Calculated properties

| Crystal | Space group | System | Functional | Remark | Result |
|---|---|---|---|---|---|
| W2Mo2GeSi7 | Cm | - | vdW-DF3-opt1 | - | electronic DOS in a window of about ±0.4 eV centered on the Fermi energy 0.138 states/eV per atom |
| tetragonal BaCaNi2Si2 | P4mm | - | DFT-PBEsol | - | electronic DOS in a window of about ±0.4 eV centered on the Fermi energy 0.723 states/eV per atom |
| La9Co2Sn3 | P-3m1 | neutral La vacancy (13-fold site), 28-atom cell | vdW-DF3-opt1 | - | electronic DOS in a window of about ±0.4 eV centered on the Fermi energy 0.843 states/eV per atom |
| hexagonal Ti6CoIn2 | P-62m | - | DFT-PBEsol | - | electronic DOS in a window of about ±0.4 eV centered on the Fermi energy 1.264 states/eV per atom |
| orthorhombic CaLa3Te4 | Cmmm | neutral Ca vacancy defect (Vac(Ca)), periodic cell with 32 atoms | DFT-PBEsol | - | electronic DOS in a window of about ±0.4 eV centered on the Fermi energy 0.561 states/eV per atom |
| tetragonal YSi3 | I4/mmm | - | DFT (LDA) | - | electronic DOS in a window of about ±0.4 eV centered on the Fermi energy 0.370 states/eV per atom |
| monoclinic Co2Ni2GeSi3 | Pm | - | mBEEF | - | electronic DOS in a window of about ±0.4 eV centered on the Fermi energy 0.298 states/eV per atom |
| rhombohedral LaBiRu2O6 | R3 | neutral Ru vacancy defect (Vac(Ru)) (site 2 of 2), periodic cell with 30 atoms | DFT-HSE06 | doubtful: the average over energy may be far from the value at the Fermi level itself, and can even change the other way | electronic DOS in a window of about ±0.4 eV centered on the Fermi energy 0.484 states/eV per atom |
| trigonal La3Ir2PtSn3 | P31m | Bi dopant on a Sn site (Bi(Sn)), site fraction 1/9 | DFT-r2SCAN | - | electronic DOS in a window of about ±0.4 eV centered on the Fermi energy 0.407 states/eV per atom |
| trigonal NbSi4C5 | P3m1 | - | TPSS | - | electronic DOS in a window of about ±0.4 eV centered on the Fermi energy 0.234 states/eV per atom |
| Ta4GaC3 | P63/mmc | - | TM | - | electronic DOS in a window of about ±0.4 eV centered on the Fermi energy 0.299 states/eV per atom |
| monoclinic La4Sb3O4 | C2 | neutral La vacancy defect (Vac(La)) (site 3 of 3), periodic cell with 33 atoms | HISS | - | electronic DOS in a window of about ±0.4 eV centered on the Fermi energy 0.159 states/eV per atom |
| trigonal Ba3ZrCr2O9 | P-3m1 | - | SOGGA | - | electronic DOS in a window of about ±0.4 eV centered on the Fermi energy 0.355 states/eV per atom; spin polarization near EF 98.57 %; maximum atom-resolved spin moment 1.907 μB |
| CrB-type ScSi | Cmcm | - | HISS | - | electronic DOS in a window of about ±0.4 eV centered on the Fermi energy 0.375 states/eV per atom |
| Nb3Mo3CoAl | R3 | neutral Co vacancy, 32-atom cell | DFT-PBEsol | - | electronic DOS in a window of about ±0.4 eV centered on the Fermi energy 1.016 states/eV per atom; spin polarization near EF 1.31 %; net spin magnetization integrated over the cell 2.942 μB; maximum atom-resolved spin moment 0.652 μB |
| Ca3LaInSnGe4 | Pm | - | MS2 | - | electronic DOS in a window of about ±0.4 eV centered on the Fermi energy 0.374 states/eV per atom |